- Ti3GaC(010) (space group Cmcm, no. 63): r2SCAN meta-GGA work function 4.13 eV
- Ba3NiTa2O9 (space group P-3m1): r2SCAN+U, quasi-harmonic to first order mean linear thermal expansion at 300 K by r2SCAN+U 9.2 10⁻⁶/K, mean linear thermal expansion from 300 to 1000 K by r2SCAN+U 10.26 10⁻⁶/K, mean Grüneisen parameter at 300 K by r2SCAN+U 1.68, thermal pressure coefficient at 300 K by r2SCAN+U 4.14 MPa/K
- CaF2-type nickel disilicide: G0W0 from r2SCAN lifetime of electrons at 2 eV by G0W0 10.6 fs, inelastic mean free path of electrons at 2 eV by G0W0 8.9 nm, inelastic mean free path of electrons at 5 eV by G0W0 4.1 nm, lifetime of holes at 2 eV by G0W0 13.1 fs, inelastic mean free path of holes at 2 eV by G0W0 8.99 nm
- ZnInAlS4 (space group I-4, no. 82): r2SCAN+rVV10 formation energy -1.01 eV/atom
- rhombohedral BiAlO3 (space group R3c, no. 161): r2SCAN+rVV10 lattice thermal conductivity along a at 300 K by the Boltzmann equation in r2SCAN 4.99 W/(m K), lattice thermal conductivity along b at 300 K by the Boltzmann equation in r2SCAN 4.99 W/(m K), lattice thermal conductivity along c at 300 K by the Boltzmann equation in r2SCAN 5.43 W/(m K), free path beyond which half of the heat is carried at 300 K by the Boltzmann equation in r2SCAN 43.3 nm, mean lattice thermal conductivity with one isotope of each element at 300 K by the Boltzmann equation in r2SCAN 5.14 W/(m K), share of the heat-carrying phonons' scattering that is by four-phonon collisions at 300 K by the Boltzmann equation in r2SCAN 11.6 %
- La3SnN (space group Pm-3m), (210) surface: r2SCAN meta-GGA surface energy 0.96 J/m2
- wurtzstannite copper zinc tin sulphide: r2SCAN's bands fitted to HSE06's (with spin-orbit coupling) band gap of the bands used, in HSE06 with spin-orbit coupling 1.22 eV
- AgScSe2(01-12) (space group P3m1, no. 156): r2SCAN meta-GGA surface energy 0.38 J/m2
- SnSb4O12 (space group Pbcn, no. 60): r2SCAN meta-GGA magnetic moment 0.00 μB/atom
- B20 RuGe (space group P213): HSE06, on the structure from r2SCAN, of the electrons alone, at long wavelengths birefringence in HSE06 0.000, refractive index in HSE06 4.787
- BeHCl (space group Cmc21): HSE06+D3 calculated least direct gap 7.08 eV, density 1.81 g/cm³, energy above competing phases 2 meV/atom
- La3InTe6 (space group P21212, no. 18): r2SCAN+rVV10 bulk modulus 49 GPa